## La2Te3 in Fddd
PET-OMat-S (machine-learned potential) results
modulus of rigidity (Hill average): 12.73 GPa
Young's modulus (Voigt–Reuss–Hill average): 32.65 GPa
Hill-averaged Poisson ratio: 0.282
longitudinal sound velocity v_l (polycrystalline): 2.832 km s⁻¹
polycrystalline transverse sound velocity: 1.560 km s⁻¹
Debye temperature Θ_D from the average sound velocity: 149.0 K
experimental value: La2Te3 (Th3P4-defect structure, I-43d): Debye temperature 190 K

## cadmium barium oxide (Cd3BaO4) in Cmmm
v2-sregTM results
computed bandgap: 0.0 eV

## vanadium platinum selenide (VPt4Se10) in C2/m
r²SCAN+rVV10 results
atomic volume: 21 Å^3/atom

## ScTi2MnO6 in R3
DFT-HSE06 results
remark: doubtful
highest spin moment of any atom: 4.541 μ_B

## C6H18SSi2 in C2/c
DSH results
computed bandgap: 8.0 eV

## Fe4Pt3Mn intermetallic in Pmmm
HISS results
computed bandgap: 0.0 eV

## carbon dioxide in Pbcn
HSE06+D3 results
computed bandgap: 8.3 eV

## SnHfSSe3 in Pm
rVV10 results
remark: without LO-TO splitting
highest phonon wavenumber at q = 0 (without LO–TO splitting): 301 cm-1

## erbium nickel oxide (ErNiO2) in R-3m
DFT-PBEsol results
remark: not the ground state
atomic volume: 15 Å^3/atom

## beta-gallium monoselenide, +2% strain applied along the [11-20] axis
HSE06+D3 results
mean strain normal to the load axis: -0.603 %

## europium gold phosphide (EuAuP) in I-4m2
DFT-PBEsol results
formation enthalpy: -0.9 eV atom⁻¹

## PbTe in Pm-3m
DFT-r2SCAN results
average DOS within approximately ±0.2 eV of the Fermi level: 0.549 states/eV per atom
average Fermi velocity: 5.681 10⁵ m/s

## CuSnZn2O4 in Pmm2
MACE-MPA-0 (machine-learned potential) results
formation enthalpy: -1.2 eV atom⁻¹

## rubidium indium sulfide (RbInS2) in R-3m
DFT-PBEsol results
remark: without LO-TO splitting
highest phonon wavenumber at q = 0 (without LO–TO splitting): 279 cm-1

## scandium silver selenide (ScAgSe2) in P3m1
MACE-MPA-0 (machine-learned potential) results
bulk modulus B_0: 56 GPa

## C10H34N4Li2O22P4 in P-1
r²SCAN+D3(BJ) results
remark: doubtful
unit cell dimension a: 6.287 Å

## In3BN2P2 in P3m1
SevenNet-l3i5 (machine-learned potential) results
atomic volume: 17 Å^3/atom

## calcium zinc oxide (Ca2ZnO3) in P-3m1
rigid-ion Morse (force field) results
bulk modulus B_0: 131 GPa

## K2TiFCl4 in P4/mmm
DFT-PBEsol results
formation enthalpy: -2.2 eV atom⁻¹

## Lu2NBi in P4/nmm
DFT-PBEsol results
atomic volume: 21 Å^3/atom

## PdAu2Zn2 intermetallic in R-3m
DFT-r2SCAN results
atomic volume: 16 Å^3/atom

## tungsten monocarbide in P6_3/mmc
PET-MAD-S 1.6 (machine-learned potential) results
Debye temperature Θ_D from the average sound velocity: 631.3 K
experimental value: WC (P-6m2): Debye temperature 617 K (from elastic constants, per gram-atom of alloy)

## dizirconium silicide in I4/mcm, +2.4% strain applied along the [110] axis
DFT-HSE06 results
computed bandgap: 0.0 eV
experimental value: unstrained Zr2Si (tetragonal, I4/mcm): band gap 0 eV (metallic, no gap)

## CdZnTe2 in R3m, -3% biaxial strain in the (0001) plane
PET-OMat-S (machine-learned potential) results
frequency of the lowest Γ-point optical mode (negative values denote imaginary frequencies): 35.56 cm-1